First-principles data

Calculations on hexagonal AlSc4N5 (P6_3/mmc, #194) with DFT-r2SCAN yield a formation enthalpy of -1.91 eV/atom.
With r2SCAN+rVV10, we obtain for triclinic V2Bi4NaKO12 (P1, #1) a formation enthalpy of -1.95 eV/atom.